Relaxed structures from a DFT study of a Si vacancy near the interface of pseudomorphic Si0.5Ge0.5 on Si(001)

They can include metastable forms and reference structures, such as a clean host or a free molecule. Learned potentials proposed many of the starting structures, and made any amorphous part.

A periodic cell (Ge60Si179, charge +1, net moment 1 μB), relaxed in r2SCAN:
239
Lattice="12.174 0 0 0 12.174 0 0 0 33.1968" pbc="T T T"
Ge 7.908 0.609 0.697
Si 11.591 1.829 0.677
Si 3.047 3.042 0.723
Si 6.673 4.28 0.674
Ge 10.341 5.486 0.672
Ge 1.83 6.682 0.71
Si 5.46 7.979 0.689
Ge 9.115 9.174 0.708
Ge 0.627 10.324 0.702
Si 4.267 11.585 0.727
Ge 0.024 0.033 2.115
Si 3.652 1.224 2.108
Ge 7.248 2.467 2.111
Ge 10.994 3.64 2.101
Si 2.41 4.83 2.11
Ge 6.069 6.122 2.054
Ge 9.781 7.329 2.135
Si 1.225 8.508 2.123
Si 4.888 9.774 2.099
Si 8.478 10.973 2.131
Si 1.864 0.625 3.513
Si 5.444 1.801 3.518
Ge 9.127 3.051 3.523
Si 0.625 4.267 3.521
Ge 4.226 5.484 3.501
Ge 7.894 6.737 3.529
Si 11.634 7.888 3.52
Ge 3.054 9.155 3.51
Si 6.679 10.371 3.513
Ge 10.318 11.565 3.51
Si 6.077 0.006 4.902
Ge 1.221 2.435 4.943
Ge 4.858 3.627 4.944
Si 0.02 6.073 4.89
Si 3.643 7.312 4.904
Si 7.281 8.57 4.9
Ge 10.99 9.709 4.909
Si 2.463 11.012 4.904
Ge 9.722 1.22 4.992
Ge 8.493 4.88 4.965
Si 7.848 0.62 6.328
Ge 10.392 5.481 6.348
Ge 1.842 6.664 6.314
Ge 5.471 7.906 6.292
Ge 9.119 9.093 6.323
Ge 0.644 10.422 6.334
Si 4.264 11.599 6.279
Si 11.575 1.819 6.374
Si 3.034 3.058 6.366
Si 6.684 4.223 6.354
Ge 3.653 1.216 7.746
Si 7.26 2.417 7.719
Si 10.989 3.628 7.727
Si 2.46 4.852 7.749
Ge 1.201 8.526 7.738
Ge 4.848 9.78 7.702
Ge 8.546 10.99 7.725
Si 0.005 0.04 7.785
Ge 6.08 6.054 7.754
Si 9.717 7.282 7.758
Si 5.482 1.862 9.146
Ge 9.128 3.014 9.079
Si 7.921 6.691 9.125
Ge 6.698 10.365 9.15
Si 10.379 11.546 9.141
Si 1.818 0.617 9.163
Ge 0.628 4.237 9.159
Si 4.245 5.441 9.152
Ge 11.527 7.901 9.181
Ge 3.034 9.15 9.181
Si 4.833 3.637 10.538
Ge 8.516 4.867 10.519
Si 2.4 10.994 10.541
Ge 6.105 0.058 10.576
Ge 9.736 1.18 10.552
Si 1.264 2.414 10.574
Si 0.034 6.074 10.565
Ge 3.659 7.26 10.583
Ge 7.31 8.494 10.566
Si 10.914 9.749 10.555
Ge 10.374 5.482 11.948
Ge 0.584 10.355 11.942
Si 7.934 0.611 12.007
Ge 11.603 1.797 11.97
Si 3.052 3.042 11.962
Ge 6.669 4.214 11.954
Si 1.823 6.63 11.971
Si 5.49 7.876 11.97
Si 9.124 9.174 11.959
Ge 4.215 11.597 11.953
Ge 1.213 8.472 13.348
Ge 4.883 9.719 13.341
Si 3.647 1.251 13.358
Si 7.332 2.415 13.376
Ge 10.961 3.643 13.413
Si 2.436 4.84 13.37
Ge 6.06 6.068 13.412
Ge 9.691 7.329 13.366
Si 8.557 10.971 13.357
Si 12.157 12.145 13.39
Ge 1.827 0.605 14.748
Ge 5.484 1.821 14.777
Si 9.101 3.05 14.779
Si 0.64 4.258 14.769
Si 4.22 5.439 14.797
Si 7.908 6.651 14.793
Ge 11.538 7.926 14.812
Ge 3.061 9.067 14.796
Ge 6.731 10.367 14.768
Si 10.354 11.544 14.758
Ge 9.722 1.205 16.161
Ge 1.223 2.45 16.205
Si 4.869 3.656 16.185
Si 8.514 4.847 16.173
Ge 0.003 6.043 16.208
Si 3.656 7.238 16.198
Ge 7.314 8.482 16.191
Si 10.94 9.771 16.19
Ge 2.438 10.94 16.206
Si 6.084 12.166 16.195
Si 6.696 4.25 17.55
Si 7.89 0.584 17.568
Si 11.549 1.816 17.58
Si 3.088 3.037 17.585
Si 10.311 5.423 17.583
Si 1.848 6.678 17.583
Si 5.459 7.879 17.57
Si 9.152 9.125 17.572
Si 0.576 10.341 17.576
Si 4.29 11.555 17.578
Si 3.674 1.197 18.946
Si 7.298 2.415 18.927
Si 2.446 4.852 18.94
Si 6.092 6.067 18.931
Si 9.746 7.284 18.92
Si 1.214 8.511 18.919
Si 4.872 9.718 18.927
Si 8.514 10.94 18.931
Si 12.155 12.17 18.936
Si 10.925 3.605 18.971
Si 1.82 0.603 20.278
Si 5.501 1.808 20.32
Si 9.094 2.975 20.348
Si 0.603 4.245 20.283
Si 4.27 5.465 20.297
Si 7.924 6.682 20.287
Si 11.571 7.885 20.281
Si 3.039 9.125 20.28
Si 6.699 10.323 20.296
Si 10.33 11.551 20.304
Si 1.204 2.423 21.642
Si 0.008 6.073 21.646
Si 3.661 7.302 21.643
Si 10.954 9.719 21.638
Si 2.421 10.951 21.631
Si 4.868 3.636 21.659
Si 8.52 4.85 21.654
Si 7.323 8.515 21.663
Si 6.106 12.131 21.692
Si 9.679 1.116 21.756
Si 11.547 1.818 23.005
Si 3.027 3.04 23.004
Si 6.695 4.245 23.009
Si 10.354 5.468 22.997
Si 1.834 6.694 23
Si 5.491 7.911 23.001
Si 9.156 9.117 23.008
Si 0.603 10.337 22.992
Si 4.236 11.564 22.99
Si 7.87 0.454 23.203
Si 4.928 9.771 24.337
Si 12.134 12.157 24.342
Si 3.631 1.215 24.356
Si 7.289 2.405 24.385
Si 10.951 3.648 24.366
Si 2.436 4.872 24.362
Si 6.097 6.084 24.366
Si 9.76 7.305 24.355
Si 1.246 8.531 24.352
Si 6.817 10.515 25.565
Si 1.798 0.614 25.721
Si 5.442 1.859 25.733
Si 9.115 3.066 25.723
Si 0.603 4.274 25.717
Si 4.26 5.494 25.717
Si 7.925 6.724 25.709
Si 11.587 7.921 25.713
Si 3.082 9.157 25.709
Si 10.321 11.581 25.721
Si 6.1 0.027 27.044
Si 7.353 8.632 26.97
Si 9.704 1.227 27.066
Si 1.206 2.448 27.073
Si 4.856 3.681 27.088
Si 8.518 4.897 27.083
Si 0.008 6.101 27.082
Si 3.665 7.33 27.064
Si 10.932 9.746 27.052
Si 2.438 10.97 27.061
Si 7.894 0.631 28.445
Si 11.563 1.83 28.429
Si 3.035 3.062 28.44
Si 6.694 4.281 28.439
Si 10.349 5.496 28.438
Si 1.837 6.72 28.434
Si 5.51 7.976 28.369
Si 9.123 9.154 28.431
Si 0.608 10.377 28.417
Si 4.268 11.578 28.417
Si 0.004 0.014 29.792
Si 3.656 1.232 29.783
Si 7.294 2.455 29.808
Si 10.95 3.662 29.793
Si 2.438 4.894 29.797
Si 6.096 6.134 29.76
Si 9.727 7.321 29.792
Si 1.21 8.547 29.783
Si 4.877 9.755 29.77
Si 8.517 10.98 29.797
Si 0.617 4.266 31.149
Si 4.271 5.515 31.145
Si 11.557 7.936 31.14
Si 3.049 9.153 31.14
Si 1.841 0.617 31.16
Si 5.464 1.845 31.165
Si 9.129 3.053 31.159
Si 7.898 6.716 31.153
Si 6.685 10.366 31.151
Si 10.352 11.586 31.15
Si 6.056 0.007 32.514
Si 9.765 1.235 32.52
Si 1.236 2.447 32.525
Si 4.849 3.676 32.523
Si 8.484 4.873 32.502
Si 12.172 6.104 32.481
Si 3.665 7.336 32.511
Si 7.277 8.54 32.513
Si 10.954 9.76 32.5
Si 2.473 10.971 32.522

A periodic cell (Ge60Si179, charge +1, net moment 1 μB), relaxed in r2SCAN:
239
Lattice="12.174 0 0 0 12.174 0 0 0 33.1968" pbc="T T T"
Ge 7.912 0.609 0.695
Si 11.595 1.829 0.674
Si 3.051 3.044 0.72
Si 6.676 4.281 0.671
Ge 10.343 5.486 0.669
Ge 1.833 6.683 0.708
Si 5.465 7.979 0.688
Ge 9.118 9.174 0.706
Ge 0.631 10.323 0.699
Si 4.271 11.586 0.726
Ge 0.027 0.033 2.112
Si 3.655 1.225 2.105
Ge 7.25 2.467 2.109
Ge 10.996 3.64 2.098
Si 2.412 4.831 2.107
Ge 6.072 6.122 2.054
Ge 9.783 7.328 2.133
Si 1.227 8.508 2.121
Si 4.891 9.775 2.098
Si 8.48 10.973 2.129
Si 1.867 0.626 3.511
Si 5.446 1.801 3.517
Ge 9.129 3.05 3.521
Si 0.627 4.267 3.519
Ge 4.229 5.484 3.499
Ge 7.897 6.737 3.528
Si 11.636 7.888 3.518
Ge 3.056 9.156 3.508
Si 6.682 10.371 3.512
Ge 10.321 11.565 3.508
Si 6.078 0.006 4.901
Ge 1.222 2.435 4.941
Ge 4.859 3.627 4.943
Si 0.022 6.072 4.889
Si 3.644 7.312 4.902
Si 7.282 8.57 4.899
Ge 10.991 9.708 4.907
Si 2.465 11.012 4.903
Ge 9.723 1.219 4.99
Ge 8.494 4.879 4.964
Si 7.85 0.619 6.327
Ge 10.393 5.48 6.347
Ge 1.843 6.663 6.313
Ge 5.472 7.906 6.291
Ge 9.121 9.092 6.322
Ge 0.645 10.422 6.333
Si 4.265 11.599 6.278
Si 11.576 1.818 6.373
Si 3.035 3.058 6.364
Si 6.685 4.222 6.353
Ge 3.653 1.216 7.746
Si 7.26 2.416 7.718
Si 10.989 3.628 7.726
Si 2.46 4.852 7.749
Ge 1.201 8.526 7.737
Ge 4.848 9.779 7.702
Ge 8.546 10.989 7.724
Si 0.005 0.04 7.784
Ge 6.079 6.053 7.754
Si 9.717 7.281 7.758
Si 5.482 1.861 9.146
Ge 9.128 3.013 9.079
Si 7.921 6.69 9.124
Ge 6.698 10.364 9.149
Si 10.379 11.545 9.141
Si 1.817 0.615 9.162
Ge 0.628 4.236 9.159
Si 4.245 5.44 9.152
Ge 11.527 7.9 9.181
Ge 3.034 9.149 9.181
Si 4.832 3.636 10.539
Ge 8.514 4.866 10.519
Si 2.398 10.992 10.542
Ge 6.103 0.057 10.576
Ge 9.734 1.179 10.551
Si 1.263 2.412 10.574
Si 0.034 6.073 10.565
Ge 3.658 7.259 10.583
Ge 7.309 8.493 10.566
Si 10.912 9.748 10.555
Ge 10.373 5.48 11.948
Ge 0.582 10.352 11.942
Si 7.933 0.61 12.007
Ge 11.602 1.796 11.97
Si 3.051 3.04 11.962
Ge 6.668 4.213 11.954
Si 1.822 6.628 11.972
Si 5.489 7.875 11.971
Si 9.123 9.172 11.96
Ge 4.213 11.595 11.954
Ge 1.21 8.469 13.349
Ge 4.879 9.717 13.342
Si 3.644 1.25 13.36
Si 7.33 2.414 13.377
Ge 10.958 3.642 13.413
Si 2.433 4.838 13.371
Ge 6.058 6.067 13.413
Ge 9.688 7.328 13.366
Si 8.554 10.97 13.357
Si 12.154 12.143 13.39
Ge 1.824 0.603 14.748
Ge 5.482 1.819 14.777
Si 9.099 3.048 14.779
Si 0.637 4.255 14.769
Si 4.218 5.437 14.799
Si 7.907 6.649 14.794
Ge 11.535 7.922 14.814
Ge 3.058 9.065 14.798
Ge 6.729 10.366 14.769
Si 10.352 11.542 14.759
Ge 9.718 1.203 16.162
Ge 1.218 2.448 16.206
Si 4.867 3.655 16.187
Si 8.512 4.845 16.175
Ge 12.172 6.038 16.212
Si 3.652 7.236 16.199
Ge 7.311 8.48 16.191
Si 10.936 9.768 16.191
Ge 2.434 10.939 16.208
Si 6.08 12.164 16.196
Si 7.886 0.581 17.57
Si 11.544 1.814 17.582
Si 3.084 3.034 17.584
Si 6.695 4.247 17.552
Si 10.307 5.416 17.589
Si 1.843 6.675 17.584
Si 5.456 7.876 17.57
Si 9.148 9.122 17.574
Si 0.571 10.34 17.578
Si 4.286 11.553 17.579
Si 3.669 1.196 18.945
Si 7.295 2.413 18.931
Si 2.442 4.849 18.94
Si 6.089 6.066 18.932
Si 9.743 7.281 18.922
Si 1.209 8.509 18.921
Si 4.868 9.715 18.926
Si 8.51 10.937 18.934
Si 12.148 12.168 18.939
Si 10.917 3.597 18.978
Si 1.815 0.602 20.276
Si 5.495 1.804 20.319
Si 0.599 4.24 20.284
Si 4.266 5.461 20.297
Si 7.922 6.678 20.289
Si 11.567 7.882 20.284
Si 3.036 9.122 20.279
Si 6.693 10.322 20.297
Si 10.323 11.55 20.309
Si 9.089 2.96 20.361
Si 1.197 2.418 21.644
Si 0.006 6.07 21.646
Si 3.657 7.299 21.641
Si 10.95 9.72 21.643
Si 2.414 10.949 21.627
Si 4.865 3.634 21.659
Si 8.517 4.845 21.656
Si 7.317 8.514 21.664
Si 6.098 12.132 21.691
Si 9.66 1.097 21.779
Si 11.54 1.811 23.008
Si 3.024 3.037 23.003
Si 6.693 4.237 23.011
Si 10.354 5.463 22.996
Si 1.833 6.691 22.999
Si 5.486 7.908 23.001
Si 9.153 9.108 23.007
Si 0.603 10.335 22.993
Si 4.228 11.562 22.985
Si 7.845 0.406 23.239
Si 4.924 9.773 24.332
Si 12.15 12.158 24.346
Si 3.636 1.216 24.355
Si 7.29 2.396 24.383
Si 10.952 3.645 24.367
Si 2.436 4.871 24.361
Si 6.097 6.081 24.364
Si 9.762 7.303 24.358
Si 1.247 8.529 24.352
Si 6.836 10.544 25.511
Si 1.81 0.615 25.722
Si 5.444 1.864 25.735
Si 9.116 3.062 25.721
Si 0.605 4.272 25.717
Si 4.261 5.495 25.716
Si 7.925 6.726 25.708
Si 11.592 7.919 25.714
Si 3.084 9.157 25.706
Si 10.357 11.58 25.737
Si 7.36 8.653 26.944
Si 6.108 0.026 27.031
Si 9.713 1.227 27.067
Si 1.211 2.447 27.073
Si 4.857 3.685 27.089
Si 8.521 4.897 27.08
Si 0.013 6.1 27.081
Si 3.669 7.333 27.062
Si 10.949 9.743 27.061
Si 2.445 10.97 27.062
Si 7.899 0.63 28.439
Si 11.568 1.831 28.43
Si 3.038 3.063 28.441
Si 6.697 4.283 28.437
Si 10.352 5.496 28.436
Si 1.842 6.72 28.433
Si 5.522 7.987 28.354
Si 9.126 9.157 28.423
Si 0.621 10.373 28.423
Si 4.279 11.577 28.41
Si 0.01 0.014 29.792
Si 3.662 1.231 29.779
Si 7.298 2.454 29.803
Si 10.955 3.664 29.792
Si 2.442 4.895 29.796
Si 6.101 6.142 29.751
Si 9.728 7.324 29.786
Si 1.219 8.545 29.787
Si 4.883 9.756 29.766
Si 8.521 10.981 29.793
Si 0.621 4.268 31.149
Si 4.278 5.519 31.139
Si 7.902 6.718 31.15
Si 11.559 7.937 31.136
Si 3.058 9.152 31.14
Si 6.691 10.367 31.148
Si 10.356 11.586 31.147
Si 1.848 0.617 31.157
Si 5.469 1.846 31.163
Si 9.133 3.053 31.156
Si 6.059 0.007 32.512
Si 9.768 1.235 32.517
Si 1.241 2.448 32.522
Si 4.854 3.678 32.518
Si 8.486 4.874 32.498
Si 0 6.106 32.479
Si 3.671 7.336 32.511
Si 7.281 8.54 32.51
Si 10.957 9.76 32.497
Si 2.478 10.971 32.52

A periodic cell (Ge60Si179, charge +1, net moment 1 μB), relaxed in r2SCAN:
239
Lattice="12.174 0 0 0 12.174 0 0 0 33.1968" pbc="T T T"
Ge 7.897 0.596 0.7
Si 11.576 1.817 0.685
Si 3.032 3.02 0.736
Si 6.663 4.266 0.677
Ge 10.333 5.47 0.674
Ge 1.817 6.665 0.717
Si 5.447 7.965 0.69
Ge 9.104 9.161 0.709
Ge 0.613 10.31 0.71
Si 4.254 11.572 0.731
Ge 0.014 0.021 2.12
Si 3.641 1.207 2.117
Ge 7.241 2.455 2.115
Ge 10.986 3.629 2.107
Si 2.403 4.816 2.116
Ge 6.061 6.11 2.056
Ge 9.775 7.317 2.135
Si 1.215 8.494 2.127
Si 4.88 9.762 2.101
Si 8.47 10.962 2.133
Si 1.854 0.613 3.521
Si 5.436 1.792 3.522
Ge 9.118 3.043 3.527
Si 0.617 4.258 3.526
Ge 4.22 5.475 3.504
Ge 7.888 6.729 3.529
Si 11.626 7.879 3.523
Ge 3.046 9.146 3.511
Si 6.672 10.362 3.514
Ge 10.308 11.556 3.514
Ge 1.217 2.428 4.947
Ge 4.855 3.62 4.946
Si 0.017 6.066 4.894
Si 3.64 7.305 4.905
Si 7.278 8.563 4.9
Ge 10.985 9.702 4.911
Si 2.458 11.002 4.908
Si 6.073 12.173 4.904
Ge 9.717 1.213 4.995
Ge 8.488 4.875 4.967
Si 7.844 0.616 6.33
Ge 10.387 5.478 6.35
Ge 1.839 6.661 6.316
Ge 5.468 7.903 6.293
Ge 9.116 9.09 6.325
Ge 0.639 10.418 6.337
Si 4.26 11.596 6.28
Si 11.571 1.816 6.377
Si 3.031 3.055 6.367
Si 6.68 4.22 6.355
Ge 3.654 1.216 7.746
Si 7.26 2.416 7.719
Si 10.988 3.627 7.727
Si 2.461 4.851 7.749
Ge 1.202 8.525 7.74
Ge 4.85 9.778 7.702
Ge 8.547 10.989 7.725
Si 0.005 0.039 7.786
Ge 6.08 6.053 7.754
Si 9.718 7.281 7.758
Si 5.483 1.864 9.146
Ge 9.127 3.016 9.08
Si 7.922 6.693 9.124
Si 10.38 11.549 9.142
Si 1.819 0.62 9.162
Ge 0.628 4.24 9.158
Si 4.245 5.444 9.151
Ge 11.527 7.903 9.181
Ge 3.035 9.154 9.18
Ge 6.699 10.368 9.15
Si 4.837 3.642 10.537
Ge 8.519 4.871 10.519
Si 2.406 11.001 10.539
Ge 6.111 0.063 10.575
Ge 9.739 1.185 10.551
Si 1.267 2.418 10.572
Si 0.038 6.078 10.563
Ge 3.664 7.265 10.58
Ge 7.317 8.498 10.563
Si 10.918 9.754 10.554
Ge 10.378 5.489 11.946
Ge 0.59 10.365 11.937
Si 7.938 0.62 12.007
Ge 11.607 1.807 11.968
Si 3.056 3.05 11.959
Ge 6.672 4.222 11.954
Si 1.828 6.638 11.966
Si 5.497 7.883 11.966
Si 9.129 9.182 11.958
Ge 4.221 11.607 11.952
Ge 1.224 8.484 13.339
Ge 4.894 9.728 13.335
Si 3.656 1.264 13.356
Si 7.34 2.427 13.377
Ge 10.969 3.654 13.412
Si 2.443 4.851 13.365
Ge 6.066 6.079 13.41
Ge 9.699 7.339 13.362
Si 8.565 10.981 13.355
Si 12.164 12.156 13.385
Ge 1.836 0.619 14.74
Ge 5.492 1.838 14.779
Si 9.11 3.064 14.778
Si 0.651 4.273 14.765
Si 4.224 5.452 14.796
Si 7.916 6.664 14.789
Ge 11.549 7.943 14.802
Ge 3.074 9.078 14.787
Ge 6.74 10.38 14.765
Si 10.364 11.557 14.755
Si 6.095 0.007 16.192
Ge 9.737 1.22 16.157
Ge 1.243 2.467 16.197
Si 4.88 3.678 16.188
Si 8.525 4.865 16.171
Ge 0.019 6.067 16.199
Si 3.662 7.253 16.196
Ge 7.324 8.496 16.187
Si 10.953 9.784 16.185
Ge 2.455 10.952 16.192
Si 7.903 0.602 17.561
Si 11.57 1.837 17.569
Si 3.102 3.053 17.587
Si 6.708 4.276 17.553
Si 10.328 5.455 17.568
Si 1.856 6.697 17.587
Si 5.468 7.892 17.564
Si 9.162 9.143 17.566
Si 0.598 10.354 17.561
Si 4.299 11.57 17.57
Si 0.02 0.013 18.913
Si 3.697 1.21 18.947
Si 7.313 2.437 18.92
Si 10.956 3.644 18.942
Si 2.46 4.871 18.942
Si 6.104 6.095 18.943
Si 9.754 7.307 18.922
Si 1.22 8.533 18.926
Si 4.874 9.729 18.914
Si 8.53 10.959 18.924
Si 1.845 0.615 20.279
Si 5.528 1.812 20.321
Si 9.125 3.038 20.3
Si 0.617 4.27 20.284
Si 4.284 5.473 20.303
Si 7.938 6.717 20.304
Si 11.571 7.911 20.288
Si 3.053 9.135 20.282
Si 6.702 10.334 20.274
Si 10.369 11.58 20.262
Si 1.234 2.445 21.635
Si 3.666 7.308 21.646
Si 10.962 9.769 21.64
Si 2.455 10.963 21.637
Si 9.756 1.195 21.662
Si 4.891 3.638 21.66
Si 8.529 4.875 21.657
Si 0.009 6.099 21.652
Si 7.32 8.561 21.684
Si 6.146 12.126 21.693
Si 11.576 1.863 22.99
Si 3.052 3.042 23.005
Si 6.723 4.21 23.014
Si 10.339 5.535 23.004
Si 1.837 6.704 23.007
Si 5.494 7.898 23.014
Si 9.134 9.276 23.023
Si 0.625 10.361 22.99
Si 4.279 11.552 23.009
Si 8.022 0.461 23.065
Si 12.144 0.012 24.335
Si 3.645 1.206 24.355
Si 7.336 2.337 24.374
Si 10.945 3.688 24.362
Si 2.437 4.871 24.361
Si 6.098 6.055 24.37
Si 9.711 7.398 24.37
Si 1.215 8.534 24.358
Si 4.89 9.73 24.372
Si 10.288 11.571 25.632
Si 1.808 0.608 25.718
Si 5.471 1.809 25.721
Si 9.126 3.051 25.721
Si 0.603 4.274 25.717
Si 4.26 5.472 25.724
Si 7.907 6.709 25.723
Si 11.562 7.924 25.719
Si 3.045 9.13 25.719
Si 6.698 10.353 25.73
Si 9.695 1.195 27.045
Si 10.893 9.757 27.032
Si 1.201 2.438 27.069
Si 4.865 3.643 27.076
Si 8.511 4.876 27.08
Si 12.163 6.094 27.082
Si 3.643 7.303 27.077
Si 7.288 8.529 27.08
Si 2.418 10.957 27.067
Si 6.07 12.161 27.08
Si 7.889 0.604 28.44
Si 11.552 1.805 28.416
Si 3.034 3.041 28.435
Si 6.685 4.257 28.441
Si 10.337 5.478 28.439
Si 1.815 6.702 28.439
Si 5.461 7.908 28.438
Si 9.108 9.133 28.441
Si 0.577 10.368 28.407
Si 4.238 11.563 28.442
Si 12.164 0 29.794
Si 3.631 1.218 29.8
Si 7.287 2.429 29.805
Si 10.937 3.638 29.786
Si 2.426 4.871 29.795
Si 6.066 6.08 29.8
Si 9.719 7.303 29.798
Si 1.188 8.537 29.779
Si 4.851 9.734 29.79
Si 8.504 10.96 29.804
Si 0.604 4.242 31.145
Si 11.547 7.918 31.146
Si 3.024 9.138 31.15
Si 1.82 0.604 31.172
Si 5.452 1.827 31.167
Si 9.118 3.033 31.159
Si 4.245 5.477 31.171
Si 7.886 6.696 31.158
Si 6.67 10.348 31.156
Si 10.34 11.57 31.153
Si 9.754 1.219 32.524
Si 1.219 2.433 32.534
Si 4.834 3.646 32.54
Si 8.476 4.855 32.505
Si 12.165 6.083 32.481
Si 3.647 7.319 32.517
Si 7.265 8.522 32.516
Si 10.943 9.744 32.503
Si 2.455 10.957 32.531
Si 6.044 12.165 32.518
